formula & case & functional & remark & ¹⁷O quadrupole coupling constant (C_Q) [MHz] \\
\hline
InGaZnO$_4$ in the amorphous phase & O atom (bonded to 1 In and 2 Ga; 2.88 Å from the defect) at an O vacancy (charge +2; the missing O was bonded to 2 In and 1 Ga; nearest metals Ga at 2.1 Å, In at 2.5 Å, In at 2.5 Å, Ga at 2.6 Å and Ga at 3.3 Å) & LAK on r2SCAN geometries & such values missed their lab check; a learned potential made the glass & 4.01 \\